Simulation summary

Calculations on a silicon–silicon defect pair (Si_Hf–Si_Hf) in monoclinic hafnium dioxide in P2₁/c (net spin 0 μB at charge 0 and 1 μB at charge -1) with HSE06 (remark: one charge is never the lowest (negative U); one vibration describes it poorly; from an extrapolated curve; such barriers missed their lab check, and real ones can be far lower) yield an electron capture barrier Eb (classical, CCD, initial charge state q = 0) of 0.53 eV and a Marcus barrier for conduction-band electron capture by the 0 charge state of 0.28 eV.